Ni substituting for Al at the Σ3 (111)[1-10] symmetric tilt grain boundary in CsCl-type RuAl, one solute atom per 0.62 nm² by GGA-PBEsol (remark: not checked against measurements) → segregation energy from a substitutional site in bulk RuAl (negative if bound) (most stable site) -0.34 eV